Calculated properties

We ran r2SCAN on r2SCAN+rVV10 geometries on one H2O molecule in vitreous Y2Si2O7 (at one cell's bottleneck, in a ring of 3 Y, 3 Si and 6 O atoms, centred 1.67 Å from the nearest atom of the undisturbed glass, closest contact H to O 1.72 Å) (remark: not checked against measurements; a learned potential made the glass; for the intact gas, which may also react with the glass; a lower path may be missing) and found that its permeation activation energy EP (maximum along the most favorable pathway through the glass, measured from the free gas) is 1.46 eV and its Ea for diffusion (highest transition state on the easiest route through the glass vs. the most stable site) is 2.94 eV.
We ran r2SCAN on r2SCAN+rVV10 geometries on one HF molecule in vitreous GeS2 (at one cell's bottleneck, centred 2.38 Å from the nearest atom of the undisturbed glass, closest contact H to S 2.01 Å) (remark: not checked against measurements; a learned potential made the glass) and found that its permeation activation energy EP (maximum along the most favorable pathway through the glass, measured from the free gas) is 0.05 eV and its Ea for diffusion (highest transition state on the easiest route through the glass vs. the most stable site) is 0.41 eV.
We ran r2SCAN+rVV10 on one N2 molecule in vitreous MgSiO3 (remark: not checked against measurements; a learned potential made the glass; in some cells a lower path may be missing, or the top is approximate, as no saddle converged, or counted from a lower form of the glass, or one of the path's saddles is unconfirmed, so the barrier may be too low) and found that its energy barrier for permeation from the gas phase to the highest saddle point on the most favourable path through the glass, median across 5 simulation cells is 2.99 eV, its ZPE-corrected permeation barrier (highest point on the lowest-barrier path through the glass, relative to the free gas, median of 5 cells) is 3.07 eV, its median migration energy Em of 5 model cells (deepest site to the peak of the lowest-barrier path across the glass) is 3.18 eV and its ZPVE-corrected diffusion energy barrier (top of the easiest percolation path through the glass, lowest-energy site taken as zero, median over 5 cells) is 3.21 eV.
We ran PBE0-D3(BJ) on r2SCAN+rVV10 geometries on one HCl molecule in bond-switching model of amorphous SiO2 at normal density (at one cell's bottleneck, in a ring of 7 Si and 7 O atoms, centred 2.27 Å from the nearest atom of the undisturbed glass, closest contact H to O 1.92 Å) (remark: not checked against measurements; the glass is a bond-switching model; the top is approximate, as no saddle converged) and found that its permeation activation energy EP (maximum along the most favorable pathway through the glass, measured from the free gas) is 1.05 eV and its Ea for diffusion (highest transition state on the easiest route through the glass vs. the most stable site) is 1.40 eV.
We ran rev-vdW-DF2 on r2SCAN+rVV10 geometries on one triplet O2 molecule in BSG oxide with a 4:15 B-to-Si atomic ratio (simulation cell Si30B8O72) (at one cell's bottleneck, in a ring of 6 Si, 2 B and 8 O atoms, centred 2.05 Å from the nearest atom of the undisturbed glass, closest contact O to O 2.43 Å) (remark: not checked against measurements; the glass is a bond-switching model; the search can miss sites where the gas takes an electron or reacts) and found that its permeation activation energy EP (maximum along the most favorable pathway through the glass, measured from the free gas) is 0.90 eV and its Ea for diffusion (highest transition state on the easiest route through the glass vs. the most stable site) is 1.17 eV.
When one triplet O2 molecule in non-crystalline SiOₓ of composition x = 1.75 (Si40O70 cell) is calculated with r2SCAN+rVV10 (remark: not checked against measurements; the glass is a bond-switching model; the search can miss sites where the gas takes an electron or reacts), the energy barrier for permeation from the gas phase to the highest saddle point on the most favourable path through the glass, median across 5 simulation cells is 0.69 eV, the ZPE-corrected permeation barrier (highest point on the lowest-barrier path through the glass, relative to the free gas, median of 5 cells) is 0.74 eV, the median migration energy Em of 5 model cells (deepest site to the peak of the lowest-barrier path across the glass) is 1.00 eV and the ZPVE-corrected diffusion energy barrier (top of the easiest percolation path through the glass, lowest-energy site taken as zero, median over 5 cells) is 1.03 eV.